- GdScO₃ perovskite, (001) film at +3% biaxial strain, space group Cc, pseudocubic axes a ≤ b: GGA-PBEsol (remark: not checked against measurements) lattice constant a 4.057 Å, unit cell parameter b 4.057 Å, unit-cell dimension c 3.937 Å, V_cell/Z 64.76 Å^3, average inter-octahedral bond angle at the shared anions 142.4 deg, maximum lattice angle deviation from 90° 1.7 deg
- bare (100)-oriented silicon surface with asymmetric dimers in a primitive (2×2) pattern, N atom (in C9H17HfN2; bonded to 2 C and Hf) of the adsorbed product of the step HfCp(NMe2)3 → Hf(C5H5)(NMe2)2* + NMe2*, coverage 0.85 per nm²: PBEsol ΔSCF on r²SCAN+rVV10 geometries (remark: its lab check passed, but had no case like this; the product may have lower forms) N 1s core-electron binding energy (CEBE) from the adsorbate-free substrate's vacuum level on a scale anchored to one measured line 403.59 eV
- gas-phase ligand-exchange reaction MoO₂Cl₂ + SiH(CH₃)₃ → MoH(O)₂Cl + SiCl(CH₃)₃: transition-state theory with Eckart tunneling on PBE0-D3(BJ)//ωB97X-D3(BJ) (remark: not checked against measurements) log₁₀[k∞(100 °C)/(cm³ molec⁻¹ s⁻¹)] -24.9, log₁₀[k∞(200 °C)/(cm³ molec⁻¹ s⁻¹)] -22.8, log₁₀[k∞(300 °C)/(cm³ molec⁻¹ s⁻¹)] -21.4, log₁₀[k∞(400 °C)/(cm³ molec⁻¹ s⁻¹)] -20.4
- bare Ir(111), Cl atom (bonded to 3 Ir of the surface) of reacted SiMeCl3 (split into CH3Cl2Si (on Ir) and Cl (on Ir)), coverage 0.98 per nm²: PBEsol ΔSCF on r²SCAN+rVV10 geometries (remark: not checked against measurements; other products may be lower) core-level Cl 2p3/2 binding-energy shift (relative to Cl bonded to Si in gaseous SiMeCl3, after adding the adsorbate-free surface's work function) -1.74 eV
- a-Al₂O₃ with a surface OH coverage of 7.2 per nm², Mo(CO)6 adsorbed on a full inhibitor layer of butanoic acid (bound by nPrCOOH + OH* → C4H7O2* + H2O; 4.5 per nm²), less one molecule per cell,, 1.11 nm² cell, gas at 10 Pa: transition-state theory on r²SCAN+rVV10 (remark: not checked against measurements; one patch of a glass that a learned potential made; the reference layer relaxed to a lower form; the slab has a lower form; with estimated vibrations) log10 θeq of the intact molecule at 250 °C, neglecting reactions -4.7
- Ru(0001) (clean surface), reaction C5H7O2* + H2O → Hacac + OH* at a full inhibitor layer of acetylacetone (enol) (bound by Hacac → C5H7O2* + ½ H2; 2.5 per nm²), 1.57 nm² cell: RPBE//r²SCAN+rVV10 (remark: r2SCAN+rVV10 missed its lab check on layers' densities and losses; a higher saddle may lie on the way) Ea from the adsorbed state 0.50 eV, ETS relative to the separated reactants 0.82 eV
- the gas-phase dissociative electron attachment e⁻ + CH2FCH2 → C2H3F + H⁻, parent molecule: 2-fluoroethyl radical: PBE0-D3(BJ)//ωB97X-D3(BJ) (remark: not checked against measurements) 0 K thermochemical threshold energy 0.87 eV
- clean C54-TiSi₂(001), HfCl4 adsorbed on a full inhibitor layer of trimethoxy(propyl)silane (bound by Si(nPr)(OMe)3 → SiC5H13O2* + CH3O*; 1.3 per nm²), less one molecule per cell,, 1.57 nm² cell: transition-state theory on r²SCAN+rVV10 (remark: not checked against measurements; the slab has a lower form; with estimated vibrations) Arrhenius activation energy for molecular desorption (250 °C) 3.79 eV, log10(A_des / s⁻¹) for molecular desorption at 250 °C 17.6, log10 of the rate constant for non-dissociative desorption in s⁻¹ at 150 °C -27.6, log10 of the rate constant for non-dissociative desorption in s⁻¹ at 250 °C -18.9, log10 of the rate constant for non-dissociative desorption in s⁻¹ at 350 °C -13.1
- gaseous FeI(CO)3, name: tricarbonyliodoiron: ωB97M-V without VV10//ωB97X-D3(BJ) (remark: not checked against measurements; a ground state's spin is unsure) average static electronic dipole polarizability 16.7 Å^3
- tungsten trioxide (WO₃) (No. 14), H_O, on the 4e site with 2 W neighbours at a mean 1.91 Å: DD-RSH-CAM (remark: a lower state may be missing; a less sure level; this method missed its lab check) (1+/0) donor level above the valence band 3.28 eV, (1+/0) donor level below the conduction band 0.59 eV
- pristine β-Ga₂O₃(010), C atom (in C5H7O2; bonded to 3 H and C; one of 2 alike) of reacted acetylacetone (enol) (split into C5H7O2 (on Ga) and H (on O)), coverage 0.73 per nm²: HSE06 ΔSCF on r²SCAN+rVV10 geometries (remark: not checked against measurements; the surface is metastable, as it has a lower form; other products may be lower) C 1s binding energy shift relative to C bonded to 3 H and C in gas-phase Hacac (1.50 Å from its heavy neighbor) 0.20 eV
- N segregated to the coincidence interface between Cu(111) and Ru(0001), one solute atom per 0.72 nm², matched at 13:12 surface cells, rotated by 16.1°, Ru strained by -2.7% and -2.7%: RPBE (remark: not checked against measurements; an idealized interface, with no sites tried inside the Ru) solute binding energy at the most stable site relative to an interstitial site in bulk Cu, negative if bound -1.75 eV
- purple plague (AuAl₂) (No. 225), interstitial C (Cᵢ) diffusion, at the highest saddle for diffusion in three dimensions, C next to 2 Al and 1 Au: r2SCAN meta-GGA net Bader charge of carbon -1.71 e, C Bader volume 16.6 Å^3
- gas-phase WOCl₄···BH₃ adduct formed prior to ligand exchange to WH(O)Cl₃ and BH₂Cl, singlet: ωB97X-D3(BJ) scissile W–Cl bond distance 2.27 Å, MBO(W–Cl) for the bond broken during the reaction 1.19, scissile B–H bond distance 1.34 Å, MBO(B–H) for the bond broken during the reaction 0.48, W–H separation for the bond created by the reaction 1.90 Å, Mayer bond order (MBO) of the W–H bond created during the reaction 0.45
- B–Te pair (neutral atoms, isolated), lowest electronic state found, head-on collision, by centre-of-mass energy: scalar-relativistic ωB97M-V (remark: not checked against measurements) distance of closest approach r0 at E = 1 eV 1.518 Å, distance of closest approach r0 at E = 3 eV 1.459 Å, distance of closest approach r0 at E = 10 eV 1.326 Å, distance of closest approach r0 at E = 30 eV 1.128 Å, distance of closest approach r0 at E = 100 eV 0.852 Å, distance of closest approach r0 at E = 300 eV 0.622 Å
- Ge–H bond oxidation in GeH(GeH₃)₂-H (germanium cluster model) by aqueous H₂SO₅, 3 further explicit waters, etchant at 1 mol/L, its parts already together, one-step oxidation: r²SCAN-D4/SMD//B3LYP-D4 (remark: this method missed its lab check; the change with temperature is unreliable; B3LYP-D4 and ωB97M-V disagree, so the saddle may be misplaced; ωB97M-V's barriers for Ge and SiGe are far above those from measured etch rates) log10(k_Eyring/s⁻¹) per bond at 80 °C with 1 mol/L pre-associated etchant 2.2, log10(k_Eyring/s⁻¹) per bond at 130 °C with 1 mol/L pre-associated etchant 2.5